1. monoclinic Sr3Ga2P4 (strontium gallium phosphide) (space group C2/c), Sr-on-Ga antisite (Sr(Ga)), in the growth limit that most favours this defect: r2SCAN with HSE06 band edges formation energy in the +1 charge state with the Fermi level at the valence band maximum 1.81 eV, formation energy in the -1 charge state with the Fermi level at the valence band maximum 2.76 eV